Calculated properties

Calculations on an O atom (neighbours Ga at 1.84 Å (which has 2 O), Ga at 1.94 Å (5 O), In at 2.18 Å (6 O); 2.68 Å from the defect) at an O vacancy holding one H (charge 0; as H on metal; the missing O was bonded to 1 In, 1 Ga and 1 Zn; nearest metals Ga at 1.3 Å, Zn at 2.2 Å, In at 2.3 Å, In at 3.1 Å and Ga at 3.5 Å) in a-InGaZnO₄ (cooling rate 270 K/ps) with LAK on r²SCAN geometries (remark: a learned potential made the glass; it may ionize in a larger cell; this form is never the stable one in HSE06) yield a s-orbital spin population in the atom's PAW sphere of 0.005 electrons and a l = 1 projected spin population in the atom's PAW augmentation sphere of 0.065 electrons.
With HSE06 on r²SCAN geometries, we obtain for an H atom (neighbours Zn at 1.58 Å (which has 3 O), Ga at 1.79 Å (4 O); nearest O at 2.34 and 2.59 Å) at an O vacancy holding one H (charge 0; as H on metal; the missing O was bonded to 1 Ga and 3 Zn; nearest metals Zn at 1.8 Å, Ga at 1.9 Å, Zn at 1.9 Å, Zn at 2.0 Å and Zn at 3.7 Å) in amorphous gallium zinc oxide with an atomic Ga:Zn ratio of 1:1 (remark: a learned potential made the glass; it may ionize in a larger cell; this form is never the stable one in HSE06) a s-orbital spin population in the atom's PAW sphere of 0.022 electrons.